Calculated properties

| Formula | Symmetry | Theory | Largest single-site spin moment (m_max) [μB] |
|---|---|---|---|
| trigonal Mg₇Mn₅O₁₂ | P3m1 | PBE+U | 4.590 |
| cubic LiPbTiH₆ | F-43m | HSE06 | 0.287 |